Calculated properties

Formula  Space group  System  Theory  Seebeck coefficient at 300 K and a carrier concentration of 1e+18 cm⁻³ [uV/K]  Seebeck coefficient at 300 K and a carrier concentration of 1e+19 cm⁻³ [uV/K]  Seebeck coefficient at 300 K and a carrier concentration of 1e+20 cm⁻³ [uV/K]  Seebeck coefficient at 300 K and a carrier concentration of 1e+21 cm⁻³ [uV/K]
ordered In0.5Al0.5BO3  No. 148  hole-type charge carriers  r2SCAN+SOC  779  581  384  201
K2MgB4N4H20  I41/a  electrons  HSE06+SOC  -500  -304  -128  -27
Ba3AlP3  No. 64  hole-type charge carriers  HSE06+SOC  573  376  190  56
Sr2O(CN2)  No. 166  hole-type charge carriers  r2SCAN+SOC  634  437  250  113